tetragonal CuCdHgGaS4 (No. 82) | r²SCAN | ρ_calc 5.427 g cm⁻³ | mean distance to the closest neighbouring atom 2.368 Å | unit-cell parameter a 5.551 Å | lattice constant c 11.41 Å | average S-site bond length (4 nearest neighbors) 2.431 Å
tetragonal Cs3Ag2I (No. 123), uniaxial strain ε = -3% along [100] | HSE06 | computed minimum direct band gap 1.237 eV | ΔE vs. the undeformed cell 2.043 meV/atom | axial stress under uniaxial loading (tensile positive) -0.443 GPa
AgIn3P2Te2 (P-4m2) | PBEsol | average volume per atom 28.8 Å^3/atom
cubic BaAlBr6 (No. 225), keeping the CaAlBr6 lattice | LDA | computed band gap 0.00 eV